Relaxed structures from a DFT study of O on C's site at the C core of the 90° Shockley partial in SiC (F-43m)

They can include metastable forms and reference structures, such as a clean host or a free molecule. Learned potentials proposed many of the starting structures, and made any amorphous part.

The defect in the dipole's cell (C287OSi288, charge +2), relaxed in r2SCAN:
576
Lattice="15.0888 -15.1411 0.0158 16.9147 15.1411 -0.0209 0 0 12.3218" pbc="T T T"
C 8.444 -7.891 0.015
C 15.646 -5.361 0.005
C 20.927 -5.381 0.007
Si 22.698 -4.792 0.023
Si 6.6 -4.697 0.01
Si 17.432 -4.735 0.003
C 22.745 -2.897 0.028
C 27.847 -2.908 0.009
C 6.525 -2.808 0.005
C 17.532 -2.845 0.001
Si 2.878 -2.198 0.01
Si 14.03 -2.196 0.002
C 2.62 -0.311 0.031
C 14.289 -0.313 0.003
Si 0.822 0.32 0.002
Si 6.054 0.359 0.016
C 16.272 2.212 -0.002
Si 18.065 2.844 -0.006
Si 23.455 2.765 0.011
Si 12.821 2.901 0
C 18.149 4.733 0.001
C 23.554 4.655 0.049
C 12.866 4.768 0.006
Si 14.626 5.38 0.003
Si 19.937 5.358 0.004
C 9.341 7.245 -0.002
C 14.635 7.259 0.006
C 19.964 7.251 0.002
Si 11.104 7.853 0.02
Si 16.398 7.889 0
Si 21.751 7.886 0.006
C 11.082 9.722 0.048
C 16.363 9.776 -0.004
C 21.732 9.783 -0.004
Si 12.829 10.356 0.006
Si 18.128 10.408 -0.008
C 18.032 12.298 -0.016
Si 14.479 12.903 -0.017
Si 10.912 0.502 0.138
Si 24.507 -2.315 0.178
C 25.052 -0.428 0.657
Si 8.813 0.505 1.166
C 26.59 -0.473 1.326
C 9.409 -2.736 1.448
C 13.078 -12.932 1.543
Si 14.846 -12.291 1.548
C 14.752 -10.403 1.547
C 20.036 -10.368 1.53
Si 11.204 -9.757 1.546
Si 16.522 -9.768 1.546
C 11.14 -7.871 1.544
C 16.497 -7.883 1.545
C 21.779 -7.881 1.538
Si 18.267 -7.252 1.544
Si 12.949 -7.24 1.546
C 18.29 -5.371 1.544
C 7.55 -5.306 1.546
C 12.969 -5.348 1.546
Si 20.061 -4.763 1.546
Si 9.367 -4.661 1.507
Si 14.775 -4.726 1.546
C 20.133 -2.877 1.542
C 14.876 -2.835 1.548
Si 11.336 -2.151 1.526
Si 16.689 -2.205 1.54
C 22.118 -0.403 1.489
C 16.927 -0.318 1.526
Si 18.741 0.307 1.498
Si 30.194 0.307 1.511
C 3.266 2.227 1.532
C 13.644 2.221 1.541
C 18.947 2.196 1.529
C 8.449 2.318 1.466
Si 20.759 2.808 1.538
Si 4.989 2.903 1.515
Si 10.2 2.947 1.525
Si 15.418 2.852 1.541
Si 26.704 2.911 1.515
C 15.492 4.738 1.543
C 20.838 4.705 1.543
C 26.27 4.691 1.53
C 10.22 4.797 1.538
Si 6.701 5.401 1.508
Si 11.988 5.383 1.545
Si 17.267 5.37 1.541
C 22.667 7.241 1.548
C 17.288 7.26 1.541
Si 13.746 7.874 1.548
Si 19.066 7.892 1.54
C 13.714 9.754 1.549
C 19.04 9.786 1.535
Si 15.464 10.394 1.537
Si 20.82 10.428 1.534
C 15.374 12.283 1.524
Si 17.116 12.928 1.523
C 16.896 14.821 1.518
Si 23.548 -7.295 1.551
Si 7.542 -7.233 1.557
C 23.543 -5.442 1.56
Si 25.292 -4.838 1.623
C 3.826 -2.817 1.554
Si 21.898 -2.301 1.556
Si 26.968 -2.326 1.555
Si 5.612 -2.147 1.567
C 5.34 -0.26 1.613
C 11.754 -0.3 1.589
Si 3.487 0.341 1.563
Si 13.495 0.329 1.559
Si 22.635 5.329 1.567
C 11.988 7.248 1.557
C 25.263 -2.983 1.71
O 24.017 2.016 1.68
Si 23.818 0.131 1.893
C 9.091 -0.28 2.892
Si 8.601 -2.105 3.02
C 29.287 -0.332 3.009
Si 27.424 0.249 2.955
Si 21.294 0.251 3.033
Si 7.581 2.947 3.015
C 7.582 4.802 3.042
C 15.726 -12.927 3.09
Si 17.478 -12.287 3.093
C 12.071 -10.415 3.088
C 17.403 -10.403 3.087
Si 13.863 -9.771 3.089
Si 19.158 -9.761 3.081
C 8.442 -7.899 3.091
C 13.831 -7.883 3.085
C 19.135 -7.889 3.083
Si 15.618 -7.252 3.085
Si 20.898 -7.277 3.081
Si 10.24 -7.227 3.086
C 15.646 -5.365 3.084
C 20.902 -5.418 3.086
C 10.256 -5.307 3.069
Si 22.667 -4.853 3.094
Si 12.082 -4.702 3.087
Si 17.43 -4.737 3.084
Si 6.652 -4.64 3.092
C 22.67 -3.021 3.091
C 27.848 -2.895 3.101
C 12.162 -2.806 3.096
C 17.527 -2.849 3.082
C 6.646 -2.675 3.09
Si 2.871 -2.201 3.088
Si 14.02 -2.19 3.091
Si 19.311 -2.233 3.081
C 2.628 -0.309 3.087
C 14.291 -0.307 3.112
C 19.522 -0.341 3.06
Si 0.834 0.321 3.071
Si 10.862 0.347 3.091
Si 16.094 0.324 3.088
C 21.619 2.145 3.107
C 11.014 2.238 3.06
C 16.278 2.212 3.079
C 27.268 2.167 3.062
C 5.825 2.35 3.068
Si 18.071 2.842 3.077
Si 29.106 2.833 3.07
Si 12.786 2.856 3.076
C 23.553 4.63 3.099
C 12.845 4.738 3.084
C 18.154 4.734 3.079
Si 25.357 5.325 3.098
Si 9.344 5.4 3.074
Si 14.614 5.365 3.083
Si 19.944 5.361 3.085
C 14.627 7.247 3.086
C 9.339 7.255 3.083
C 19.975 7.262 3.08
Si 11.106 7.85 3.103
Si 16.393 7.883 3.081
Si 21.767 7.902 3.083
C 11.089 9.708 3.129
C 16.36 9.771 3.077
C 21.763 9.822 3.074
Si 12.827 10.359 3.095
Si 18.124 10.406 3.074
C 18.027 12.295 3.064
Si 14.471 12.914 3.056
Si 6.017 0.499 3.215
Si 23.432 2.734 3.222
Si 24.352 -2.366 3.261
C 23.817 -0.493 3.728
Si 8.108 0.509 4.251
C 22.291 -0.502 4.406
C 26.733 -0.367 4.54
C 8.44 2.319 4.549
C 13.052 -12.94 4.629
Si 14.831 -12.298 4.63
C 14.744 -10.409 4.629
C 20.034 -10.365 4.63
Si 11.162 -9.772 4.632
Si 16.517 -9.773 4.628
C 11.144 -7.873 4.621
C 16.493 -7.887 4.626
C 21.78 -7.88 4.622
Si 18.264 -7.256 4.623
Si 23.548 -7.285 4.639
Si 7.544 -7.235 4.635
Si 12.943 -7.243 4.625
C 12.972 -5.352 4.621
C 18.287 -5.376 4.624
C 23.544 -5.426 4.646
C 7.55 -5.309 4.63
Si 20.059 -4.771 4.624
Si 9.365 -4.663 4.622
Si 14.776 -4.728 4.624
C 20.131 -2.894 4.622
C 3.809 -2.836 4.622
C 14.882 -2.841 4.625
C 9.402 -2.738 4.618
Si 21.899 -2.337 4.616
Si 26.961 -2.27 4.63
Si 16.691 -2.206 4.623
Si 5.577 -2.148 4.627
C 16.93 -0.32 4.624
Si 3.424 0.333 4.646
Si 13.43 0.341 4.648
Si 18.723 0.311 4.61
Si 30.165 0.304 4.573
C 3.259 2.227 4.622
C 13.632 2.223 4.622
C 18.933 2.202 4.621
Si 15.415 2.848 4.619
Si 20.741 2.819 4.637
Si 26.336 2.823 4.635
Si 4.985 2.908 4.62
Si 10.194 2.902 4.598
C 15.49 4.736 4.622
C 20.835 4.714 4.625
C 26.285 4.712 4.618
C 10.216 4.769 4.609
Si 22.64 5.328 4.647
Si 6.703 5.399 4.594
Si 11.982 5.373 4.626
Si 17.268 5.367 4.621
C 11.986 7.241 4.639
C 22.668 7.241 4.621
C 17.288 7.256 4.62
Si 13.746 7.869 4.628
Si 19.066 7.887 4.62
C 13.715 9.747 4.628
C 19.037 9.778 4.613
Si 15.462 10.396 4.616
Si 20.815 10.419 4.612
C 15.37 12.289 4.602
Si 17.114 12.93 4.602
C 16.893 14.824 4.583
Si 25.298 -4.825 4.685
C 25.273 -2.962 4.739
Si 11.293 -2.153 4.651
C 5.166 -0.287 4.681
C 11.572 -0.269 4.694
C 24.551 2.135 4.693
Si 24.992 0.253 4.951
C 7.827 -0.287 5.96
C 10.272 -5.33 6.149
Si 8.32 -2.139 6.092
C 19.629 -0.339 6.104
C 29.36 -0.335 6.124
Si 21.499 0.256 6.057
Si 27.57 0.266 6.081
C 21.684 2.156 6.138
C 5.878 2.254 6.144
Si 7.591 2.933 6.102
C 7.581 4.79 6.128
Si 9.346 5.387 6.148
C 18.031 12.298 6.146
Si 14.472 12.907 6.143
C 15.715 -12.928 6.171
Si 17.468 -12.286 6.172
C 12.059 -10.413 6.168
C 17.401 -10.399 6.168
Si 13.847 -9.774 6.17
Si 19.155 -9.744 6.163
C 8.445 -7.884 6.175
C 13.827 -7.883 6.166
C 19.14 -7.87 6.164
Si 15.614 -7.253 6.166
Si 20.909 -7.257 6.162
Si 10.244 -7.236 6.164
C 15.645 -5.363 6.166
C 20.927 -5.381 6.168
Si 22.698 -4.79 6.185
Si 6.601 -4.697 6.17
Si 12.091 -4.713 6.162
Si 17.432 -4.735 6.165
C 22.75 -2.899 6.187
C 27.842 -2.909 6.167
C 6.526 -2.809 6.165
C 12.193 -2.824 6.161
C 17.535 -2.845 6.163
Si 2.877 -2.198 6.171
Si 14.03 -2.196 6.164
Si 19.33 -2.224 6.156
C 2.618 -0.311 6.193
C 14.289 -0.313 6.165
Si 0.817 0.319 6.166
Si 16.083 0.323 6.155
Si 6.054 0.359 6.177
C 16.272 2.212 6.161
C 27.262 2.162 6.155
C 11.07 2.347 6.154
Si 18.066 2.844 6.16
Si 23.53 2.76 6.224
Si 29.048 2.835 6.155
Si 12.821 2.901 6.161
C 18.151 4.734 6.162
C 23.551 4.677 6.184
C 12.865 4.768 6.167
Si 25.353 5.338 6.167
Si 14.626 5.381 6.164
Si 19.943 5.357 6.167
C 9.341 7.244 6.159
C 14.634 7.259 6.167
C 19.966 7.251 6.162
Si 11.103 7.854 6.181
Si 16.398 7.889 6.161
Si 21.754 7.882 6.164
C 11.079 9.723 6.209
C 16.362 9.777 6.157
C 21.733 9.781 6.153
Si 12.826 10.357 6.167
Si 18.127 10.409 6.154
Si 24.517 -2.325 6.335
Si 10.912 0.502 6.299
C 25.051 -0.494 6.763
Si 8.813 0.505 7.327
C 26.587 -0.487 7.475
C 9.41 -2.734 7.609
C 8.45 2.318 7.627
C 13.052 -12.934 7.704
Si 14.822 -12.294 7.708
C 14.743 -10.406 7.707
C 20.036 -10.368 7.69
Si 11.138 -9.797 7.71
Si 16.515 -9.771 7.707
C 11.133 -7.886 7.706
C 16.494 -7.885 7.705
C 21.778 -7.881 7.699
Si 18.266 -7.252 7.705
Si 23.547 -7.294 7.712
Si 7.545 -7.228 7.718
Si 12.936 -7.25 7.707
C 12.967 -5.352 7.707
C 18.293 -5.369 7.705
C 23.542 -5.442 7.721
C 7.551 -5.301 7.707
Si 20.066 -4.756 7.707
Si 9.368 -4.659 7.668
Si 14.773 -4.728 7.707
C 20.147 -2.869 7.702
C 3.827 -2.818 7.715
C 14.877 -2.836 7.709
Si 21.918 -2.276 7.717
Si 26.964 -2.326 7.716
Si 16.692 -2.205 7.701
Si 5.612 -2.147 7.728
Si 11.337 -2.15 7.687
C 22.169 -0.381 7.654
C 11.754 -0.299 7.75
C 16.932 -0.317 7.688
Si 3.487 0.341 7.723
Si 13.495 0.33 7.72
Si 18.751 0.31 7.661
Si 30.177 0.311 7.671
C 3.267 2.226 7.692
C 13.644 2.222 7.702
C 18.957 2.199 7.691
Si 26.271 2.734 7.71
Si 20.784 2.807 7.696
Si 4.989 2.902 7.676
Si 10.2 2.948 7.686
Si 15.418 2.852 7.703
C 15.493 4.739 7.704
C 20.846 4.708 7.704
C 26.246 4.668 7.697
C 10.22 4.797 7.7
Si 22.648 5.332 7.725
Si 6.701 5.401 7.668
Si 11.987 5.384 7.706
Si 17.269 5.371 7.702
C 11.987 7.25 7.719
C 22.669 7.248 7.708
C 17.29 7.26 7.702
Si 13.745 7.876 7.709
Si 19.068 7.892 7.701
C 13.711 9.756 7.71
C 19.041 9.785 7.696
Si 15.462 10.396 7.697
Si 20.822 10.427 7.694
C 15.369 12.284 7.685
Si 17.111 12.929 7.684
C 16.887 14.822 7.679
Si 25.289 -4.836 7.788
C 5.339 -0.261 7.773
C 24.384 2.108 7.818
C 25.26 -2.987 7.879
Si 23.914 0.231 8.032
C 9.091 -0.279 9.053
Si 27.401 0.266 9.127
C 15.724 -12.928 9.243
Si 17.476 -12.287 9.249
C 12.056 -10.421 9.246
C 17.402 -10.403 9.245
Si 13.846 -9.778 9.245
Si 19.158 -9.761 9.24
C 13.827 -7.886 9.246
C 19.135 -7.888 9.243
Si 15.614 -7.254 9.245
Si 20.899 -7.275 9.241
Si 10.24 -7.226 9.241
C 15.646 -5.366 9.245
C 20.904 -5.415 9.247
C 10.258 -5.304 9.23
Si 12.082 -4.701 9.246
Si 17.432 -4.736 9.244
C 17.532 -2.848 9.242
Si 2.87 -2.201 9.248
Si 19.319 -2.227 9.238
Si 8.601 -2.104 9.181
C 2.627 -0.31 9.246
C 19.541 -0.336 9.218
C 29.275 -0.332 9.173
Si 0.831 0.321 9.228
Si 16.096 0.324 9.246
Si 21.33 0.265 9.18
C 11.014 2.238 9.221
C 16.281 2.213 9.239
C 27.24 2.167 9.227
C 5.826 2.35 9.228
Si 18.076 2.843 9.233
Si 29.041 2.824 9.214
Si 7.581 2.947 9.175
Si 12.786 2.857 9.237
C 12.845 4.739 9.245
C 18.157 4.735 9.24
C 7.582 4.802 9.203
Si 25.354 5.336 9.24
Si 9.344 5.4 9.235
Si 14.615 5.366 9.243
Si 19.949 5.361 9.241
C 14.627 7.248 9.246
C 9.339 7.256 9.244
C 19.977 7.262 9.241
Si 16.394 7.884 9.241
Si 21.769 7.903 9.244
C 16.359 9.772 9.237
C 21.764 9.823 9.236
Si 18.124 10.406 9.233
C 18.027 12.295 9.224
Si 14.466 12.917 9.217
C 8.444 -7.885 9.255
Si 22.668 -4.847 9.254
Si 6.653 -4.638 9.253
C 22.675 -3.016 9.253
C 27.844 -2.893 9.265
C 12.163 -2.805 9.256
C 6.647 -2.674 9.252
Si 14.021 -2.189 9.251
C 14.292 -0.306 9.272
Si 10.862 0.348 9.252
C 21.654 2.156 9.261
Si 23.514 2.767 9.339
C 23.547 4.681 9.291
Si 11.106 7.851 9.265
C 11.088 9.709 9.294
Si 12.825 10.361 9.257
Si 24.352 -2.344 9.431
Si 6.018 0.499 9.375
C 23.838 -0.504 9.904
Si 8.108 0.51 10.412
C 22.297 -0.501 10.569
C 26.729 -0.364 10.725
Si 30.167 0.304 10.726
C 8.44 2.32 10.71
C 16.894 14.824 10.743
C 13.063 -12.939 10.766
Si 14.836 -12.297 10.78
C 14.747 -10.408 10.784
C 20.034 -10.364 10.79
Si 11.164 -9.771 10.781
Si 16.518 -9.771 10.785
C 11.144 -7.872 10.782
C 16.494 -7.886 10.785
C 21.781 -7.879 10.782
Si 18.265 -7.255 10.783
Si 23.549 -7.283 10.799
Si 7.544 -7.231 10.794
Si 12.944 -7.242 10.783
C 12.973 -5.351 10.782
C 18.288 -5.375 10.785
C 23.545 -5.423 10.807
C 7.55 -5.307 10.793
Si 20.059 -4.77 10.784
Si 25.299 -4.82 10.849
Si 9.365 -4.662 10.781
Si 14.777 -4.728 10.784
C 20.131 -2.893 10.783
C 3.809 -2.836 10.783
C 14.882 -2.84 10.784
C 9.402 -2.737 10.779
Si 21.898 -2.333 10.772
Si 26.962 -2.269 10.798
Si 11.294 -2.152 10.811
Si 16.692 -2.205 10.781
Si 5.577 -2.148 10.788
C 5.166 -0.286 10.842
C 16.932 -0.319 10.782
Si 3.425 0.333 10.805
Si 13.431 0.341 10.808
Si 18.727 0.312 10.761
C 3.26 2.227 10.78
C 13.633 2.223 10.782
C 18.94 2.203 10.779
Si 15.416 2.849 10.778
Si 20.75 2.821 10.772
Si 26.347 2.823 10.789
Si 4.985 2.908 10.779
Si 10.194 2.902 10.759
C 15.49 4.737 10.782
C 20.836 4.716 10.79
C 26.286 4.713 10.779
C 10.216 4.769 10.77
Si 22.636 5.339 10.803
Si 6.703 5.4 10.754
Si 11.982 5.373 10.787
Si 17.268 5.367 10.78
C 11.986 7.241 10.8
C 22.667 7.249 10.795
C 17.288 7.256 10.781
Si 13.746 7.87 10.788
Si 19.066 7.887 10.78
C 13.715 9.747 10.789
C 19.037 9.779 10.774
Si 15.463 10.396 10.776
Si 20.815 10.419 10.773
C 15.371 12.289 10.762
Si 17.115 12.929 10.761
C 25.274 -2.954 10.911
C 11.572 -0.269 10.855
C 24.565 2.139 10.96
Si 24.984 0.256 11.13
C 7.827 -0.287 12.121
Si 21.48 0.241 12.197
Si 27.592 0.25 12.249
C 15.72 -12.927 12.327
Si 17.472 -12.285 12.331
C 12.08 -10.405 12.324
C 17.403 -10.398 12.327
Si 13.868 -9.765 12.325
Si 19.157 -9.743 12.323
C 13.833 -7.877 12.326
C 19.141 -7.869 12.324
Si 20.91 -7.257 12.323
Si 10.245 -7.234 12.318
Si 15.619 -7.249 12.326
C 10.271 -5.33 12.31
Si 12.092 -4.712 12.321
C 12.193 -2.824 12.321
Si 19.325 -2.228 12.313
Si 8.319 -2.139 12.253
C 19.619 -0.34 12.263
C 29.372 -0.337 12.288
Si 16.083 0.323 12.312
C 21.667 2.149 12.302
C 27.329 2.168 12.298
C 5.877 2.254 12.304
C 11.07 2.347 12.314
Si 29.131 2.846 12.291
Si 7.59 2.933 12.263
C 7.581 4.79 12.289
Si 25.358 5.338 12.305
Si 9.345 5.387 12.309
